Calculated properties

r2SCAN on r2SCAN+rVV10 geometries predicts that a surface Pd atom (bonded to 9 Pd, and to Cl of the adsorbate; 0.1 Å above the adsorbate-free surface's top heavy atom; one of 3 alike) beside intact adsorbed HfCl4 on clean Pd(111) (coverage 0.95 × 10¹⁴ cm⁻²) has a Bader charge of Pd (ground state) of 0.09 e and a Bader charge of Pd (with the core hole, counting its charge) of 0.25 e.
DFT (r2SCAN) gives a Pd-for-Ti substitution (Pd_Ti) in cubic RuTi (Pm-3m, No. 221) a Bader charge of Pd of -0.64 e, a magnetic moment of Pd of 0 μB, a relaxation volume of 0.3 Å³, a shortest Pd-Ru distance of 2.75 Å and a shortest Pd-Ti distance of 2.95 Å.